DFT results

pristine NiAl(110), surface Ni atom (bonded to 6 Al and 3 Ni, and to C of the adsorbate; 0.1 Å below the adsorbate-free surface's top heavy atom; one of 2 alike) beside reacted CF (split into C (on Al and Ni) and F (on Al)), at a coverage of 1.08/nm²
functional: PBEsol ΔSCF on r2SCAN+rVV10 geometries
remark: its lab check passed, but had no case like this; other products may be lower
Ni 2p3/2 BE (vs. E$_F$, one-point calibration to experiment): 853.03 eV
ΔBE(Ni 2p3/2) vs. the substrate peak: 0.16 eV

clean NiSi(010) surface (indexed in Pnma with b as the shortest axis), surface Ni atom (bonded to 4 Si, and to 2 C of the adsorbate; 0.2 Å above the adsorbate-free surface's top heavy atom) beside intact adsorbed acetylacetone (enol), at a coverage of 0.89/nm²
functional: RPBE ΔSCF on r2SCAN+rVV10 geometries
remark: its lab check passed, but had no case like this; the thin slab distorts; the surface is metastable, as it has a lower form; its calibration, in a metal, may not carry over
Ni 2p3/2 BE (vs. E$_F$, one-point calibration to experiment): 852.99 eV